HSE06 gives the Ba-Nb pair (Ba<sub>Hf</sub>–Nb<sub>Hf</sub>) in baddeleyite-type HfO<sub>2</sub> (charge -2, spin 1/2, about C1 symmetry, nucleus: O with 1 Hf at 1.99 Å, 1 Nb at 1.99 Å and 1 Ba at 2.55 Å, 1.99 Å from the atom with the most spin) (remark: the sign means little, as η is near 1) a nuclear quadrupole coupling constant of ¹⁷O of -2.17 MHz and a η of 0.98.

r²SCAN on HSE06 geometries gives Sc on Mg's site next to Ti on Mg's site in MgO (Fm-3m) (charge +1, spin 1, about C2v symmetry, nucleus: O with 5 Mg at 2.10 to 2.13 Å and 1 Ti at 2.13 Å, 2.13 Å from the atom with the most spin, mean of 2 alike) a nuclear quadrupole coupling constant of ¹⁷O of 0.69 MHz and a N↑ − N↓ in the atom's Voronoi cell of 0.033 electrons.

HSE06 gives the Zr-O pair (Zr<sub>La</sub>–O<sub>i</sub>) in hexagonal La<sub>2</sub>O<sub>3</sub> (P-3m1) (charge +2, spin 1/2, about C1 symmetry, nucleus: O with 1 O at 1.33 Å, 1 Zr at 2.33 Å and 3 La at 2.57 to 2.97 Å, part of the defect and with the most spin) (remark: the sign means little, as η is near 1) a nuclear quadrupole coupling constant of ¹⁷O of 14.5 MHz and a η of 0.91.

r²SCAN on HSE06 geometries predicts that the Hf-Ti pair (Hf<sub>Zr</sub>–Ti<sub>Zr</sub>) in baddeleyite (ZrO<sub>2</sub>) (charge -1, spin 1/2, about C1 symmetry, nucleus: O with 2 Zr at 2.04 to 2.06 Å and 1 Ti at 2.06 Å, 2.06 Å from the atom with the most spin) has a nuclear quadrupole coupling constant of ¹⁷O of -0.55 MHz and a N↑ − N↓ in the atom's Voronoi cell of -0.003 electrons.

r²SCAN on HSE06 geometries predicts that the C-C pair (C<sub>O</sub>–C<sub>O</sub>) in β-Ga<sub>2</sub>O<sub>3</sub> (charge +1, spin 1/2, on the O site with 3 Ga at a mean 1.91 Å and the O site with 3 Ga at a mean 1.91 Å, about Ci symmetry, nucleus: O with 3 Ga at 1.83 to 1.92 Å, 2.9 Å from the atom with the most spin, mean of 2 alike) has a nuclear quadrupole coupling constant of ¹⁷O of 6.37 MHz and a N↑ − N↓ in the atom's Voronoi cell of 0.012 electrons.

r²SCAN on HSE06 geometries gives Fe substituting for Y (Fe<sub>Y</sub>) in cubic Y<sub>2</sub>O<sub>3</sub> (charge -1, spin 2, on the Y site with 6 O at a mean 2.28 Å, about Ci symmetry, nucleus: O with 1 Fe at 2.23 Å and 3 Y at 2.24 to 2.30 Å, 2.23 Å from the atom with the most spin, mean of 2 alike) a nuclear quadrupole coupling constant of ¹⁷O of -1.98 MHz and a N↑ − N↓ in the atom's Voronoi cell of 0.053 electrons.

r²SCAN on HSE06 geometries predicts that Sr on Hf's site next to interstitial H in HfZrO4 (Pc) (polar orthorhombic phase, Hf and Zr in alternate (001) planes, charge 0, spin 1/2, about C1 symmetry, nucleus: O with 2 Hf at 2.04 to 2.14 Å and 1 Zr at 2.17 Å, 4.56 Å from the atom with the most spin) (remark: this charge is never the stable one) has a nuclear quadrupole coupling constant of ¹⁷O of 1.31 MHz and a N↑ − N↓ in the atom's Voronoi cell of 0.026 electrons.

HSE06 gives the H-H pair (H<sub>i</sub>–H<sub>i</sub>) in ZrSiO<sub>4</sub> (I4<sub>1</sub>/amd) (charge +1, spin 1/2, about C1 symmetry, nucleus: O with 1 Si at 1.61 Å and 2 Zr at 2.17 to 2.20 Å, 2.17 Å from the atom with the most spin) (remark: this charge is never the stable one; the sign means little, as η is near 1) a nuclear quadrupole coupling constant of ¹⁷O of 2.74 MHz and a η of 0.90.

r²SCAN on HSE06 geometries gives the Ca-Hf pair (Ca<sub>Al</sub>–Hf<sub>Al</sub>) in alpha-Al<sub>2</sub>O<sub>3</sub> (charge +1, spin 1/2, about C1 symmetry, nucleus: O with 4 Al at 1.87 to 2.18 Å and 1 O at 2.12 Å, with the most spin) a nuclear quadrupole coupling constant of ¹⁷O of -7.18 MHz and a N↑ − N↓ in the atom's Voronoi cell of 0.441 electrons.

r²SCAN on HSE06 geometries predicts that the N-Na pair (N<sub>O</sub>–Na<sub>i</sub>) in α-quartz SiO<sub>2</sub> (charge -1, spin 1/2, about C1 symmetry, nucleus: O with 2 Si at 1.59 to 1.71 Å, 1.71 Å from the atom with the most spin) (remark: this charge is never the stable one) has a nuclear quadrupole coupling constant of ¹⁷O of -4.29 MHz and a N↑ − N↓ in the atom's Voronoi cell of 0.138 electrons.

r²SCAN on HSE06 geometries predicts that Cr substituting for Ti (Cr<sub>Ti</sub>) in rutile TiO<sub>2</sub> (charge -1, spin 3/2, about D2h symmetry, nucleus: O with 2 Ti at 1.91 Å and 1 Cr at 1.99 Å, 1.99 Å from the atom with the most spin, mean of 2 alike) has a nuclear quadrupole coupling constant of ¹⁷O of -2.10 MHz and a N↑ − N↓ in the atom's Voronoi cell of 0.012 electrons.

r²SCAN on HSE06 geometries gives the C-O pair (C<sub>N</sub>–O<sub>N</sub>) in sinoite (Si<sub>2</sub>N<sub>2</sub>O) (charge +1, spin 1/2, about C1 symmetry, nucleus: O with 2 Si at 1.62 Å, 2.82 Å from the atom with the most spin) a nuclear quadrupole coupling constant of ¹⁷O of -4.91 MHz and a N↑ − N↓ in the atom's Voronoi cell of 0.023 electrons.

r²SCAN on HSE06 geometries gives the Ti-vacancy pair (Ti<sub>Hf</sub>–V<sub>Si</sub>) in zircon-type HfSiO<sub>4</sub> (charge -3, spin 1/2, about Cs symmetry, nucleus: O with 1 Si at 1.62 Å and 2 Hf at 2.26 to 2.27 Å, 2.21 Å from the atom with the most spin) a nuclear quadrupole coupling constant of ¹⁷O of -3.89 MHz and a N↑ − N↓ in the atom's Voronoi cell of 0.091 electrons.

r²SCAN on HSE06 geometries predicts that Pt substituting for Zn (Pt<sub>Zn</sub>) in wurtzite ZnO (P6<sub>3</sub>mc) (charge -1, spin 1/2, about Cs symmetry, nucleus: O with 3 Zn at 1.90 to 2.01 Å and 1 Pt at 2.04 Å, 2.04 Å from the atom with the most spin, mean of 2 alike) has a nuclear quadrupole coupling constant of ¹⁷O of -2.79 MHz and a N↑ − N↓ in the atom's Voronoi cell of 0.037 electrons.

r²SCAN on HSE06 geometries gives Rh on Ti's site in tetragonal SrTiO3 (I4/mcm) (charge +1, spin 1, about C1 symmetry, nucleus: O with 1 Rh at 1.95 Å, 1 Ti at 2.02 Å and 3 Sr at 2.69 to 2.77 Å, 1.95 Å from the atom with the most spin, mean of 2 alike) (remark: some of the distortion may be the host's own) a nuclear quadrupole coupling constant of ¹⁷O of -6.39 MHz and a N↑ − N↓ in the atom's Voronoi cell of 0.056 electrons.

r²SCAN on HSE06 geometries predicts that the O-Sc pair (O<sub>N</sub>–Sc<sub>Al</sub>) in wurtzite AlN (P6<sub>3</sub>mc) (charge 0, spin 1/2, about C1 symmetry, nucleus: O with 3 Al at 1.84 to 1.96 Å and 1 Sc at 2.14 Å, part of the defect, 2.14 Å from the atom with the most spin) has a nuclear quadrupole coupling constant of ¹⁷O of 2.11 MHz and a N↑ − N↓ in the atom's Voronoi cell of 0.069 electrons.